{"formula": "TiNbSi₄(110) surface", "sg": "C2/m", "case": "10.2 Å thin film", "xc": "MS-PBEl", "DOS near EF (about ±0.2 eV) [states/eV per atom]": 0.415}
{"formula": "Ti5CrN6", "sg": "C2/m", "case": "W substituting for Ti (site 3 of 3), 1 in 15", "xc": "GGA-PBEsol", "remark": "not the ground state", "DOS near EF (about ±0.4 eV) [states/eV per atom]": 0.481, "near-EF spin polarization [%]": 7.97, "total magnetic moment per cell [μ_B]": 6.071, "maximum local spin moment [μ_B]": 1.820}
{"formula": "HfSnO₄", "case": "(001) thin film, ~10 Å thick, indexed on the ordered crystal's axes, outermost O replaced by Se", "xc": "GGA-PBEsol", "ionization potential (IP) [eV]": 6.4}
{"formula": "Ba3In2O5Se", "sg": "P4/mmm", "case": "Bi substituting for Se, 1 in 4", "xc": "optB88-vdW", "remark": "doubtful", "total magnetic moment per cell [μ_B]": 0.257, "maximum local spin moment [μ_B]": 0.136}